{"formula": "clean (111) facet of bixbyite-structured Y2O3", "case": "surface Y atom (bonded to 5 O, and to Cl of the adsorbate; 1.1 Å below the adsorbate-free surface's top heavy atom) beside reacted MoO2Cl2 (split into ClMoO2 (on O and Y) and Cl (on Y)), at a coverage of 0.52/nm²", "xc": "r2SCAN+rVV10", "remark": "other products may be lower", "distance from Y to its nearest bonded O neighbour [angstrom]": 2.16, "distance from Y to its farthest bonded O neighbor [angstrom]": 2.49, "r(Y_surf–Cl_ads) [angstrom]": 2.92}